Crystal	Space group	Method	Resistivity times mean free path, ρλ (along c) [10⁻¹⁶ Ω m²]
V2CuCS2	P3m1	r2SCAN	41.34